Calculated properties

Task: estimate the PET-OMat-S (machine-learned potential) result for WTi2Al3 in Amm2, No. 38.
Answer: volume 15.9 Å³ per atom